{"compound": "pair of bare Cu(111) and, as its reference, amorphous SiO2 with 4.1 OH/nm²", "system": "initial uptake of MoCl5 with no inhibitor, precursor at 10 Pa", "method": "transition-state theory on rev-vdW-DF2//r2SCAN+rVV10 (no better than guessing on published processes)", "remark": "this method missed its lab check on sticking probabilities; first steps on ideal surfaces, not a film's selectivity; one patch of a glass that a learned potential made; the slab has a lower form; this approach missed its lab check on selectivity; uptake on Cu(111) may be too high; uptake on SiO2 may be too low", "log10 of the uptake rate on Cu(111) over that on SiO2 (250 °C)": 2.0, "log10 of the uptake rate on Cu(111) over that on SiO2 (400 °C)": 2.5, "log10 of the uptake rate on Cu(111) over that on SiO2 (550 °C)": 1.9}
{"compound": "gas-phase dissociative electron attachment e⁻ + GaCl2(SMe) → GaCl(SMe)⁻ + Cl", "method": "ωB97M-V//ωB97X-D3(BJ)", "remark": "not checked against measurements", "thermochemical threshold energy at 0 K [eV]": 1.60}
{"compound": "aqueous oxidation of the Si-Si bond of SiH-Si under the dimer of a nine-atom cage cut from Si(100) and capped with H (a cluster model of silicon) by HO2⁻", "system": "3 further explicit waters, etchant at 1 mol/L, multistep oxidation", "method": "LC-ωPBE-D3(BJ)/SMD//B3LYP-D4", "remark": "this method missed its lab check; the vibrations don't confirm a saddle", "Gibbs energy of the first transition state relative to the separated reactants (Si-O forms, 25 °C) [kJ/mol]": 33.9}
{"compound": "short-circuited CoSi2(111)/wz-AlN(0001)/CoSi2(111) heterostructure with each electrode terminated by its Si plane", "system": "8 cation planes thick, fluorite-type CoSi2 strained to fit the film, abrupt single-domain model", "method": "RPBE on r2SCAN+rVV10 geometries", "remark": "the same calculation in r2SCAN+rVV10 missed its lab check; an electrode reconstructed; includes any change in the interface's bonding", "change in the electron barrier on polarization switching (pointing away from the electrode minus toward it) [eV]": -0.45}
{"compound": "m-HfO2", "system": "P_Hf, charge +1, atom: O with 1 P at 1.54 Å and 2 Hf at 2.59 to 2.71 Å, 1.5 Å from the defect", "method": "HSE06 ΔSCF on r2SCAN geometries", "remark": "such values missed their lab check", "core-level O 1s binding-energy shift (relative to the same site in the perfect crystal) [eV]": 1.26, "core-level O 1s binding-energy shift (relative to the mean over O's sites in the perfect crystal) [eV]": 1.52}
{"compound": "cleavage of the SiH2Br–Cl bond in gas-phase SiH2ClBr", "method": "r2SCAN-D4//ωB97X-D3(BJ)", "remark": "not checked against measurements", "bond dissociation energy at 0 K [eV]": 4.55}
{"compound": "amorphous InGaZnO_x (In/Ga/Zn molar ratio 2/1/3)", "system": "Zn atom (bonded to 5 O; to 4 O without the defect; 3.82 Å from the defect) at an O vacancy (charge 0; the missing O was bonded to 1 In, 1 Ga and 2 Zn; nearest metals Zn at 1.7 Å, In at 1.7 Å, Ga at 2.0 Å, Zn at 2.4 Å and Zn at 3.5 Å)", "method": "HSE06 on r2SCAN geometries", "remark": "such values missed their lab check; a learned potential made the glass; it may ionize in a larger cell; includes a lasting rearrangement of the glass", "quadrupole coupling C_Q of ⁶⁷Zn [MHz]": -23.0}
{"compound": "LaF3(0001)", "system": "ligand transfer F* + SiCl(CH3)3 → Cl* + SiF(CH3)3, which hands Cl to a top La atom (originally bonded to 9 F), 1.33 nm² cell", "method": "r2SCAN+rVV10", "remark": "this method missed its lab check on barriers", "activation barrier (from the adsorbed state) [eV]": 0.72, "transition-state energy (relative to the separated reactants) [eV]": 0.09, "reverse barrier (from the adsorbed products) [eV]": 0.39}
{"compound": "reaction Al(N(CH3)2)2(acac)* → Al(N(CH3)2)(acac)* + N(CH3)2* on Al-terminated RuAl(100)", "system": "acac: acetylacetonate", "method": "rev-vdW-DF2", "remark": "this method puts whole depositions too far uphill", "reaction energy (each species adsorbed separately) [eV]": -0.05}
{"compound": "CH3N(C)CHCNC adsorbed on Co(0001)", "method": "rev-vdW-DF2", "shortest bond from adsorbate C to surface Co [Å]": 1.80, "longest C-N bond length within the adsorbate [Å]": 1.46, "C-C bond length within the adsorbate [Å]": 1.39}
{"compound": "clean Ru(0001) surface", "system": "C atom (in C8H8O2Ru; bonded to H, 2 C and Ru; one of 4 alike) of reacted tricarbonyl(1,3-cyclohexadiene)ruthenium (split into C8H8O2Ru (on Ru) and CO (on Ru)), coverage 0.99 per nm²", "method": "PBEsol ΔSCF on r2SCAN+rVV10 geometries", "remark": "not checked against measurements; other products may be lower; a charge-transfer final state, so the main line may lie higher", "core-level C 1s binding-energy shift (relative to C bonded to H, 2 C and Ru in gaseous Ru(chd)(CO)3, 1.43, 1.51 and 2.22 Å from its heavy neighbours, after adding the adsorbate-free surface's work function) [eV]": -1.00}
{"compound": "reaction TiCpNCl2* + H* → TiCpNCl* + HCl* on N/Ti-terminated TiN(100)", "method": "r2SCAN+rVV10//rev-vdW-DF2", "remark": "the same calculation in rev-vdW-DF2 missed its lab check; a lower minimum lies just before the saddle; probably too high; only an estimate, as no saddle converged; a reactant or product has no intact minimum", "activation barrier from the separately adsorbed reactants [eV]": 2.30}
{"compound": "a (110) superlattice of perovskite SrTiO3 and LaAlO3", "system": "1 and 1 cation planes in turn, stress-free, space group Pmma", "method": "HSE06 on r2SCAN+rVV10 geometries", "remark": "not checked against measurements", "calculated band gap [eV]": 4.2}
{"compound": "elementary step Mo(NH)Cl* → MoNCl* + H* on β-Mo2N(001) (Mo/N termination)", "method": "optB88-vdW//rev-vdW-DF2", "remark": "the same calculation in rev-vdW-DF2 missed its lab check", "activation barrier from the adsorbed reactant [eV]": 1.12}
{"compound": "low-density a-InGaZnO4 (ρ = 5.53 g/cm³)", "system": "Ga atom (bonded to 4 O at 1.82 to 1.90 Å), defect-free, quenched sample 6", "method": "r2SCAN with semicore states", "remark": "such values missed their lab check; a learned potential made the glass", "quadrupole coupling C_Q of ⁷¹Ga [MHz]": 23.1}
{"compound": "acetic acid adsorbed on amorphous SiO2 with 2.1 OSiMe3 and 2.1 OH per nm²", "system": "coverage 0.69 per nm², intact", "method": "r2SCAN+rVV10", "remark": "not checked against measurements; one small patch, and a learned potential made the glass; the surface is metastable, as it has a lower form; at best metastable, as a reacted form is lower in r2SCAN+rVV10", "adsorption energy (negative if bound) [eV]": -0.78}
{"compound": "(Mg, Zr)-codoped w-AlN with Mg on 8.33% and Zr on 8.33% of cation sites", "system": "(0001) film at -3% biaxial strain, one quasi-random Al40Mg4Zr4N48 cell", "method": "r²SCAN", "remark": "the same calculation in r2SCAN+rVV10 missed its lab check", "optical permittivity perpendicular to c": 4.53, "optical permittivity along c": 4.80}
{"compound": "nitrogen substituting for oxygen in amorphous indium gallium zinc oxide (In:Ga:Zn = 5:1:3)", "system": "at an O site originally bonded to Zn at 1.91 Å, Zn at 1.99 Å, In at 2.25 Å, Fermi level at the conduction band minimum, against ½N2 and ½O2", "method": "HISS", "remark": "a learned potential made the glass; not checked against measurements, and a related check on crystals missed; one site in one model", "formation energy (charge +1) [eV]": 5.12, "formation energy (charge -1) [eV]": 3.89}
{"compound": "gaseous Sn(vinyl)⁻", "system": "anion of: vinyltin", "method": "ωB97M-V//ωB97X-D3(BJ)", "ground-state spin multiplicity": 3}
{"compound": "the reaction MoO2Cl2* → MoO2Cl* + Cl* on Si-terminated tetragonal MoSi2(112) precovered with 8.1 Cl per nm²", "system": "1.24 nm² cell", "method": "harmonic transition-state theory on rev-vdW-DF2", "remark": "this method missed its lab check on clean surfaces' barriers; the surface itself rearranges; the layer rearranges into a higher form than its reference, and a lower one may exist; it may split as it lands; the layer has a lower arrangement that the search missed; may include a further rebuilding of the surface; no saddle was found on the path; may be too fast, as any rise to the separated fragments isn't counted", "log10 of the forward rate constant in s⁻¹ (200 °C)": 8.7, "log10 of the forward rate constant in s⁻¹ (300 °C)": 9.6, "log10 of the forward rate constant in s⁻¹ (400 °C)": 10.3}
{"compound": "amorphous indium-zinc oxide (1:3 In:Zn)", "system": "O atom (bonded to 3 In and 1 Zn; 3.86 Å from the defect) at an O vacancy holding two H (charge 0; as two H on metals; the missing O was bonded to 3 In and 1 Zn; nearest metals In at 2.1 Å, Zn at 2.1 Å, In at 2.2 Å, In at 2.6 Å and Zn at 2.9 Å)", "method": "HSE06 on r2SCAN geometries", "remark": "such values missed their lab check; a learned potential made the glass", "quadrupole coupling C_Q of ¹⁷O [MHz]": -4.25}
{"compound": "Si(001)-2×1 surface without adsorbates", "system": "band of the symmetric Si-H stretch of SiH2 bonded to C and Si (one mode per cell) at the reacting site after the step Si2H6(g) → Si2H5* + H* (at the two atoms of one dimer (bare Si and bare C)), 2.4 nm² cell", "method": "r2SCAN+rVV10", "remark": "the product may have lower forms", "harmonic wavenumber [cm-1]": 2173, "anharmonic wavenumber (Morse estimate) [cm-1]": 2094, "harmonic wavenumber with D in place of H [cm-1]": 1557}
{"compound": "gas-phase reaction SiMe3(NMe2) + H2O → SiMe3(OH) + HNMe2", "method": "ωB97M-V//PBE0-D3(BJ)", "remark": "not checked against measurements; the barrier from the reactants' complex may be much higher", "activation enthalpy at 298 K (one step, from separated reactants) [kJ/mol]": 79.3, "Gibbs energy of activation at 298 K and 1 bar (one step, from separated reactants) [kJ/mol]": 127, "Gibbs energy of activation at 500 K and 1 bar (one step, from separated reactants) [kJ/mol]": 160, "Gibbs energy of activation at 700 K and 1 bar (one step, from separated reactants) [kJ/mol]": 193}
{"compound": "gas-phase DEA channel ZrF3(OH) + e⁻ → ZrF3⁻ + OH", "method": "B2GP-PLYP-D3(BJ)//ωB97X-D3(BJ)", "remark": "not checked against measurements", "thermochemical threshold energy at 0 K [eV]": 4.54}